tetragonal Sc4ZrRh5 (space group P4/mmm) by r²SCAN -> absorption cross section per unit volume of a small sphere in water from 400 to 700 nm 20 μm²/μm³, absorption cross section per unit volume of a small sphere in water from 700 to 1350 nm 6.5 μm²/μm³
hexagonal Mg3PdAu2Ga3 (space group P-62m) by r²SCAN -> absorption cross section per unit volume of a small sphere in water from 400 to 700 nm 15 μm²/μm³, absorption cross section per unit volume of a small sphere in water from 700 to 1350 nm 3.0 μm²/μm³
tetragonal RuPt8 (space group I4/mmm) by r²SCAN -> absorption cross section per unit volume of a small sphere in water from 400 to 700 nm 10 μm²/μm³, absorption cross section per unit volume of a small sphere in water from 700 to 1350 nm 2.1 μm²/μm³
tetragonal MgRh2Al2 (space group P4/mbm) by r²SCAN -> absorption cross section per unit volume of a small sphere in water from 400 to 700 nm 19 μm²/μm³, absorption cross section per unit volume of a small sphere in water from 700 to 1350 nm 7.2 μm²/μm³
hexagonal BiSc4N3 (space group P63/mmc) by r²SCAN -> absorption cross section per unit volume of a small sphere in water from 400 to 700 nm 27 μm²/μm³, absorption cross section per unit volume of a small sphere in water from 700 to 1350 nm 7.0 μm²/μm³
hexagonal Ti3Au2In3 (space group P-62m) by r²SCAN -> absorption cross section per unit volume of a small sphere in water from 400 to 700 nm 15 μm²/μm³, absorption cross section per unit volume of a small sphere in water from 700 to 1350 nm 4.6 μm²/μm³
trigonal SrY3Al8 (space group P3m1) by r²SCAN -> absorption cross section per unit volume of a small sphere in water from 400 to 700 nm 12 μm²/μm³, absorption cross section per unit volume of a small sphere in water from 700 to 1350 nm 5.4 μm²/μm³
monoclinic Mg2AgAu3 (space group C2/m) by r²SCAN -> absorption cross section per unit volume of a small sphere in water from 400 to 700 nm 19 μm²/μm³, absorption cross section per unit volume of a small sphere in water from 700 to 1350 nm 2.8 μm²/μm³
monoclinic Pt4AgB (space group C2/c) by r²SCAN -> absorption cross section per unit volume of a small sphere in water from 400 to 700 nm 20 μm²/μm³, absorption cross section per unit volume of a small sphere in water from 700 to 1350 nm 4.4 μm²/μm³
trigonal La2Au6Sn (space group P-3m1) by r²SCAN -> absorption cross section per unit volume of a small sphere in water from 400 to 700 nm 23 μm²/μm³, absorption cross section per unit volume of a small sphere in water from 700 to 1350 nm 4.9 μm²/μm³
orthorhombic Sr2PtCu3 (space group Pmm2) by r²SCAN -> absorption cross section per unit volume of a small sphere in water from 400 to 700 nm 19 μm²/μm³, absorption cross section per unit volume of a small sphere in water from 700 to 1350 nm 11 μm²/μm³
cubic V6MnSi (space group Pm-3) by r²SCAN -> absorption cross section per unit volume of a small sphere in water from 400 to 700 nm 11 μm²/μm³, absorption cross section per unit volume of a small sphere in water from 700 to 1350 nm 2.7 μm²/μm³
orthorhombic FeCo4Zn2 (space group Cmmm) by r²SCAN -> absorption cross section per unit volume of a small sphere in water from 400 to 700 nm 17 μm²/μm³, absorption cross section per unit volume of a small sphere in water from 700 to 1350 nm 4.3 μm²/μm³
tetragonal NaBa2Ag2 (space group P4/mbm) by r²SCAN -> absorption cross section per unit volume of a small sphere in water from 400 to 700 nm 42 μm²/μm³, absorption cross section per unit volume of a small sphere in water from 700 to 1350 nm 8.3 μm²/μm³
tetragonal Hf6InSn (space group P4/mmm) by r²SCAN -> absorption cross section per unit volume of a small sphere in water from 400 to 700 nm 16 μm²/μm³, absorption cross section per unit volume of a small sphere in water from 700 to 1350 nm 3.9 μm²/μm³
hexagonal CaNi6As4 (space group P-6m2) by r²SCAN -> absorption cross section per unit volume of a small sphere in water from 400 to 700 nm 18 μm²/μm³, absorption cross section per unit volume of a small sphere in water from 700 to 1350 nm 7.2 μm²/μm³
cubic MnCoRuGe (space group F-43m) by r²SCAN -> absorption cross section per unit volume of a small sphere in water from 400 to 700 nm 8.5 μm²/μm³, absorption cross section per unit volume of a small sphere in water from 700 to 1350 nm 4.6 μm²/μm³
tetragonal Ba2Rh3AuSn4 (space group P-4m2) by r²SCAN -> absorption cross section per unit volume of a small sphere in water from 400 to 700 nm 30 μm²/μm³, absorption cross section per unit volume of a small sphere in water from 700 to 1350 nm 6.7 μm²/μm³
rhombohedral SrNiCu2 (space group R-3m) by r²SCAN -> absorption cross section per unit volume of a small sphere in water from 400 to 700 nm 20 μm²/μm³, absorption cross section per unit volume of a small sphere in water from 700 to 1350 nm 7.1 μm²/μm³
cubic Y6Ni13Al4 (space group Im-3m) by r²SCAN -> absorption cross section per unit volume of a small sphere in water from 400 to 700 nm 18 μm²/μm³, absorption cross section per unit volume of a small sphere in water from 700 to 1350 nm 4.7 μm²/μm³
orthorhombic Sr3Ca4Sn3N2 (space group Cmmm) by r²SCAN -> absorption cross section per unit volume of a small sphere in water from 400 to 700 nm 13 μm²/μm³, absorption cross section per unit volume of a small sphere in water from 700 to 1350 nm 3.4 μm²/μm³
monoclinic Sr2Pd3Bi2 (space group C2/m) by r2SCAN+rVV10 -> absorption cross section per unit volume of a small sphere in water from 400 to 700 nm 21 μm²/μm³, absorption cross section per unit volume of a small sphere in water from 700 to 1350 nm 6.7 μm²/μm³
Ca3Rh (space group Pnma) by r²SCAN -> absorption cross section per unit volume of a small sphere in water from 400 to 700 nm 30 μm²/μm³, absorption cross section per unit volume of a small sphere in water from 700 to 1350 nm 7.8 μm²/μm³
tetragonal EuRh2P2 (space group I4/mmm) by r²SCAN -> absorption cross section per unit volume of a small sphere in water from 400 to 700 nm 17 μm²/μm³, absorption cross section per unit volume of a small sphere in water from 700 to 1350 nm 5.6 μm²/μm³
Ni7SbAs2 (space group I4/mmm) by r²SCAN -> absorption cross section per unit volume of a small sphere in water from 400 to 700 nm 22 μm²/μm³, absorption cross section per unit volume of a small sphere in water from 700 to 1350 nm 6.0 μm²/μm³
rutile MoO2 (space group P42/mnm) by r2SCAN+U -> absorption cross section per unit volume of a small sphere in water from 400 to 700 nm 14 μm²/μm³, absorption cross section per unit volume of a small sphere in water from 700 to 1350 nm 16 μm²/μm³
YPd4Au3 (space group Pmma) by r²SCAN -> absorption cross section per unit volume of a small sphere in water from 400 to 700 nm 18 μm²/μm³, absorption cross section per unit volume of a small sphere in water from 700 to 1350 nm 5.7 μm²/μm³
cubic Ca3Ni4Zn4 (space group I-43m) by r²SCAN -> absorption cross section per unit volume of a small sphere in water from 400 to 700 nm 27 μm²/μm³, absorption cross section per unit volume of a small sphere in water from 700 to 1350 nm 5.0 μm²/μm³
orthorhombic Sc4HfN5 (space group Immm) by r²SCAN -> absorption cross section per unit volume of a small sphere in water from 400 to 700 nm 3.1 μm²/μm³, absorption cross section per unit volume of a small sphere in water from 700 to 1350 nm 30 μm²/μm³
tetragonal RhIr2Ga3 (space group P4/mmm) by r²SCAN -> absorption cross section per unit volume of a small sphere in water from 400 to 700 nm 15 μm²/μm³, absorption cross section per unit volume of a small sphere in water from 700 to 1350 nm 6.6 μm²/μm³
orthorhombic Mg3PdPt2 (space group Cmmm) by r²SCAN -> absorption cross section per unit volume of a small sphere in water from 400 to 700 nm 20 μm²/μm³, absorption cross section per unit volume of a small sphere in water from 700 to 1350 nm 4.2 μm²/μm³
orthorhombic La5As4S (space group Immm) by r2SCAN+rVV10 -> absorption cross section per unit volume of a small sphere in water from 400 to 700 nm 10 μm²/μm³, absorption cross section per unit volume of a small sphere in water from 700 to 1350 nm 3.1 μm²/μm³